Computed values

r2SCAN+rVV10 predicts that the band of the antisymmetric N-H stretch of NH2 bonded to Si (the lower in wavenumber of 2 such; one mode per cell) at the reacting site after the step N-H* + MoO2Cl2 → N-MoO2Cl* + HCl on Si(100)-(2×1), with one NH2 and one H on each dimer, and every NH2 on the same side of the row (1.2 nm² cell) (remark: not checked against measurements; this method's intensities are noisy on Si and Ge, and weak ones by twofold or more; the product may have lower forms) has an infrared band strength per cell for out-of-plane polarisation of 2.3 km/mol. DFT-PBEsol predicts that the band of the O-H stretch of OH bonded to Si (the lower in wavenumber of 2 such; one mode per cell) at the reacting site after the step O-Hf(C5H5)(NMe2)2* → O-HfH(C5H5)(NMe2)* + MeN=CH2 (earlier: HfCp(NMe2)3 binds at O-H and loses NMe2 as HNMe2) on OH-terminated α-cristobalite SiO₂(101) with 4.9 single Si-OH groups per nm² (1.6 nm² surface cell) (remark: not checked against measurements; the product may have lower forms; rough, from few k-points) has an integrated IR absorption intensity per cell, summed over both in-plane polarisations of 850 km/mol.